Computed values

[r2SCAN] α-quartz silica, N_O-Liᵢ associate, total magnetization (μB): 1 for q = +1, 0 for q = 0 (remark: such barriers missed their lab check, and real ones can be far lower): activation barrier for capture of a hole at charge 0, Marcus model = 0.01 eV
[transition-state theory with Eckart tunneling on PBE0-D3(BJ)//ωB97X-D3(BJ)] gas-phase abstraction MoH2(EtCp)2 + CH3 → MoH(EtCp)2 + CH4 (remark: not checked against measurements): base-10 logarithm of the limiting high-pressure rate constant k_∞ in cm³ molecule⁻¹ s⁻¹ at 100 °C = -13.0, base-10 logarithm of the limiting high-pressure rate constant k_∞ in cm³ molecule⁻¹ s⁻¹ at 200 °C = -13.0, base-10 logarithm of the limiting high-pressure rate constant k_∞ in cm³ molecule⁻¹ s⁻¹ at 300 °C = -12.9, base-10 logarithm of the limiting high-pressure rate constant k_∞ in cm³ molecule⁻¹ s⁻¹ at 400 °C = -12.9
[ωB97M-V//ωB97X-D3(BJ)] gaseous AlMe(hmds), name: (bis(trimethylsilyl)amido)(methyl)aluminium (remark: not checked against measurements): electron affinity (adiabatic) = 1.25 eV
[r2SCAN] amorphous Ga-Zn oxide (Ga:Zn = 1:2), Zn atom (neighbours O at 1.94, 1.96, 2.05 and 2.14 Å; nearest metal Ga at 2.89 Å; 5.11 Å from the defect) at an O vacancy with one H 2.9 Å away (charge 0; as H on metal; the missing O was bonded to 1 Ga and 3 Zn; the metals nearest to the vacant site are Zn at 1.7 Å, Zn at 1.9 Å, Ga at 3.4 Å, Zn at 3.4 Å and Ga at 3.6 Å) (remark: not checked against measurements; a learned potential made the glass; the isotropic part lacks core polarization; this form is never the stable one in HSE06): ⁶⁷Zn isotropic hyperfine parameter A_iso = 8.5 MHz, principal ⁶⁷Zn hyperfine coupling constant of smallest magnitude = 8.2 MHz, zinc-67 principal hyperfine parameter A of intermediate magnitude = 8.3 MHz, ⁶⁷Zn hyperfine coupling A_zz (largest-magnitude principal value) = 8.9 MHz